Calculated properties

Crystal & Space group & Theory & Work function [eV] \\
\hline
ZrAuGa(0001) slab & P-6m2, No. 187 & PBEsol & 3.06 \\
Mn3Co3Ga2(112) slab & P-4m2, No. 115 & r2SCAN & 4.67 \\